crystal, space group, system, theory, remark, result
ZrNb₂C₃, Immm, "(010)-oriented surface, 9.0 Å film", HSE06, -, density of states within about 0.2 eV of the Fermi energy 0.196 states/eV per atom
AuAg4Al, Cmmm, "(100) surface, 7.8 Å film", mBEEF, -, density of states within about 0.2 eV of the Fermi energy 0.370 states/eV per atom
CaIr₂In₇, I4/mmm, "(100)-oriented surface, 9.1 Å film", r²SCAN+SOC, -, density of states within about 0.2 eV of the Fermi energy 0.562 states/eV per atom
Sc₄Zr, I4/m, "(110)-oriented surface, 10.1 Å film", r2SCAN, -, density of states within about 0.2 eV of the Fermi energy 1.451 states/eV per atom
Hf₃NbCN₂, I4mm, "(100)-oriented surface, 11.2 Å film", HSE06, -, density of states within about 0.2 eV of the Fermi energy 0.354 states/eV per atom
Mg4IrCu2, -, "(0001) film, about 14 Å thick (on the ordered crystal's own axes), with In for the outermost Mg", HSE06, -, density of states within about 0.2 eV of the Fermi energy 0.362 states/eV per atom
Sr2NiH5, I4mm, "(100) surface, 7.8 Å film", r²SCAN+rVV10, -, density of states within about 0.2 eV of the Fermi energy 0.308 states/eV per atom
Mn₂Fe₂Co, R3m, "(112̄0)-oriented surface, 6.1 Å film", PBEsol, doubtful, density of states within about 0.2 eV of the Fermi energy 1.294 states/eV per atom; spin polarization near the Fermi level -3.94 %; max. atomic spin moment ms 2.872 Bohr magnetons
Nb₂CrFe₃, P6₃/mmc, "(101̄0)-oriented surface, 12.5 Å film", r2SCAN, doubtful, density of states within about 0.2 eV of the Fermi energy 0.924 states/eV per atom; spin polarization near the Fermi level -6.70 %; max. atomic spin moment ms 2.876 Bohr magnetons
Ta3Ni2, I4/mmm, "(110) surface, 6.7 Å film", HSE06, -, density of states within about 0.2 eV of the Fermi energy 0.944 states/eV per atom
Au₆AgSn₈, R3̄, "(0001)-oriented surface, 12.5 Å film", N12, -, density of states within about 0.2 eV of the Fermi energy 0.452 states/eV per atom
TaPd₃, Pmmn, "(100)-oriented surface, 6.8 Å film", rMS-RPBEl, -, density of states within about 0.2 eV of the Fermi energy 0.449 states/eV per atom
NaMoF₆, Fm3̄m, -, optB88-vdW, -, density of states within about 0.2 eV of the Fermi energy 0.991 states/eV per atom; spin polarization near the Fermi level 100 %; max. atomic spin moment ms 0.783 Bohr magnetons
Ir, -, "(0001) film, about 13 Å thick", HSE06, -, density of states within about 0.2 eV of the Fermi energy 0.807 states/eV per atom
Nb₂VSe₄, C2/m, "(010)-oriented surface, 6.9 Å film", LDA, not the ground state, density of states within about 0.2 eV of the Fermi energy 0.595 states/eV per atom; spin polarization near the Fermi level 62.12 %; max. atomic spin moment ms 2.593 Bohr magnetons
CuClI, P1̄, -, HSE06, -, density of states within about 0.2 eV of the Fermi energy 0.401 states/eV per atom
LaPdHg, P6̄2m, -, HSE06, -, density of states within about 0.2 eV of the Fermi energy 0.581 states/eV per atom
LaCuIn, P6̄2m, "(101̄0)-oriented surface, 6.4 Å film", r²SCAN+SOC, -, density of states within about 0.2 eV of the Fermi energy 0.930 states/eV per atom
Se, -, "slab cut parallel to the (001) plane, about 11 Å thick, with S for the outermost Se", LDA, -, density of states within about 0.2 eV of the Fermi energy 0.312 states/eV per atom
Zr₂FeSi₂, P4/mbm, "(100)-oriented surface, 12.3 Å film", PBEsol, -, density of states within about 0.2 eV of the Fermi energy 0.686 states/eV per atom
PdNi₃GeSi, P3m1, "(112̄0)-oriented surface, 7.9 Å film", vdW-DF-cx, -, density of states within about 0.2 eV of the Fermi energy 0.624 states/eV per atom
U₂Fe₂Sn, P4/mbm, "(100)-oriented surface, 7.2 Å film", PBEsol+SOC, doubtful, density of states within about 0.2 eV of the Fermi energy 1.790 states/eV per atom; max. atomic spin moment ms 1.048 Bohr magnetons; magnitude of the largest atomic orbital magnetic moment 1.049 Bohr magnetons
Ti₃Nb₂Ru₅, P4/mmm, "(110)-oriented surface, 8.7 Å film", LDA, -, density of states within about 0.2 eV of the Fermi energy 0.737 states/eV per atom
SrMgGa₄, P6/mmm, "(112̄0)-oriented surface, 9.1 Å film", PBEsol, doubtful, density of states within about 0.2 eV of the Fermi energy 0.442 states/eV per atom